## pristine Ru(0001), tricarbonyl(2,3-dimethylbutadiene)ruthenium adsorbed on a full inhibitor layer of 3-hexyne (bound by hexyne → C6H9* + ½ H2; 3.2 per nm²), less one molecule per cell,, 1.57 nm² cell
r²SCAN+rVV10 results
remark: the adsorbed precursor has a lower state, perhaps behind a barrier
shortest distance from the molecule's H to an inhibitor's H: 2.18 Å
height of the precursor's Ru above the undisturbed layer's top heavy atom: 3.2 Å
net Bader charge of the adsorbed molecule: -0.02 e